Task: estimate the r²SCAN+rVV10 result for tris(acetylacetonato)iridium adsorbed on a full inhibitor layer of (dimethylamino)trimethylsilane (bound by SiMe3(NMe2) → SiC5H14N* + ½ H2; 1.9 per nm²) on clean Ru(0001) (slab cell with a surface area of 1.57 nm²) (remark: not checked against measurements).
Answer: molecular adsorption energy (negative if bound) -0.83 eV

Task: estimate the optB88-vdW//r²SCAN+rVV10 result for H2 adsorbed on O-MoCl4*-bearing amorphous WO3 surface (4.1 OH per nm², representing native WOx) formed by O-H* + MoCl5 → O-MoCl4* + HCl (slab cell with a surface area of 1.46 nm²) (remark: not checked against measurements; one patch of a glass that a learned potential made; the precursor's own reaction is doubtful).
Answer: molecular adsorption energy (negative if bound) -0.04 eV

Task: estimate the r²SCAN+rVV10 result for tetrakis(dimethylamido)hafnium adsorbed on a full inhibitor layer of (dimethylamino)trimethylsilane (bound by SiMe3(NMe2) → SiC5H14N* + H*; 2.7 per nm²) on unpassivated (111)-oriented CoSi2 with a terminal Si-Co-Si trilayer (slab cell with a surface area of 1.10 nm²) (remark: not checked against measurements).
Answer: molecular adsorption energy (negative if bound) -0.75 eV

Q: What does rev-vdW-DF2//r²SCAN+rVV10 give for HfCl4 adsorbed on a full inhibitor layer of butanethiol (bound by BuSH + OH* → C4H9S* + H2O; 5.5 per nm²) on hydroxylated wurtzite ZnO(0001), with 5.6 bridging OH per nm² (1.44 nm² cell) (remark: not checked against measurements; the polar slab has an unscreened field)?
A: The molecular adsorption energy (negative if bound) is -0.29 eV.

Q: What does r²SCAN+rVV10 give for bis(N,N'-diisopropylacetamidinato)manganese adsorbed on methylated amorphous SiO2 (a model of SiOCH), with 2.8 Si-CH3 and 1.4 OH per nm² (1.45 nm² cell) (remark: not checked against measurements; one patch of a glass that a learned potential made; the slab may have a lower form)?
A: The molecular adsorption energy (negative if bound) is -1.10 eV.

Task: estimate the rev-vdW-DF2//r²SCAN+rVV10 result for HfCl4 adsorbed on a full inhibitor layer of aniline (bound by aniline → aniline*; 3.3 per nm²) on amorphous HfO2 with 6.7 F per nm² (1.19 nm² cell) (remark: not checked against measurements; one patch of a glass that a learned potential made; the slab has a lower form).
Answer: molecular adsorption energy (negative if bound) -0.45 eV

Q: What does optB88-vdW//r²SCAN+rVV10 give for tricarbonyl(trimethylenemethane)ruthenium adsorbed on a full inhibitor layer of 3-hexyne (bound by hexyne → C6H9* + ½ H2; 3.0 per nm²), less one molecule per cell, on clean Pt(111) (slab cell with a surface area of 1.67 nm²) (remark: not checked against measurements; it binds more strongly between the inhibitors)?
A: The molecular adsorption energy (negative if bound) is -0.15 eV.

Task: estimate the optB88-vdW//r²SCAN+rVV10 result for bis(ethylcyclopentadienyl)ruthenium adsorbed on a full inhibitor layer of aniline (bound by aniline → C6H6N* + ½ H2; 4.3 per nm²) on bare NiAl(110) (0.92 nm² cell) (remark: not checked against measurements).
Answer: molecular adsorption energy (negative if bound) -1.02 eV

Q: What does HSE06-D3(BJ)//r²SCAN+rVV10 give for WOCl4 adsorbed on a full inhibitor layer of (dimethylamino)trimethylsilane (bound by SiMe3(NMe2) + H* → SiC3H9* + C2H7N; 2.7 per nm²) on amorphous Al2O3 with 7.2 OH per 100 Å² of surface (slab cell with a surface area of 1.11 nm²) (remark: not checked against measurements; one patch of a glass that a learned potential made; the slab has a lower form)?
A: The molecular adsorption energy (negative if bound) is -0.88 eV.

Task: estimate the optB88-vdW//r²SCAN+rVV10 result for MoF6 adsorbed on Cl/NH-terminated β-Si3N4(0001) (6.0 Cl nm⁻², 6.0 NH nm⁻²) (slab cell with a surface area of 1.50 nm²) (remark: not checked against measurements).
Answer: molecular adsorption energy (negative if bound) -0.30 eV

Task: estimate the r²SCAN+rVV10 result for MoOCl4 adsorbed on TiN(111), with a full layer of F in the places of the next N (0.93 nm² cell) (remark: not checked against measurements; includes a rearrangement of the surface).
Answer: molecular adsorption energy (negative if bound) -1.31 eV

Task: estimate the rev-vdW-DF2//r²SCAN+rVV10 result for HfCl4 adsorbed on a full inhibitor layer of bis(dimethylamino)dimethylsilane (bound by SiMe2(NMe2)2 + H* → SiC4H12N* + C2H7N; 1.4 per nm²), less one molecule per cell, on Cu2O(100) with 5.6 bridging OH per nm² (a model of copper's native oxide) (1.43 nm² cell) (remark: not checked against measurements).
Answer: molecular adsorption energy (negative if bound) -1.43 eV